DFT results

HSE06 ΔSCF on r2SCAN geometries predicts that vanadium incorporated on the Ga sublattice in IGZO (P2/m, monoclinic) (Ga and Zn ordered in rows, charge +2, atom: O with 1 V at 1.71 Å and 2 Zn at 2.08 Å, 1.7 Å from the defect) (remark: such values missed their lab check) has a core-level O 1s binding-energy shift (relative to the same site in the perfect crystal) of 1.53 eV and a core-level O 1s binding-energy shift (relative to the mean over O's sites in the perfect crystal) of 1.59 eV.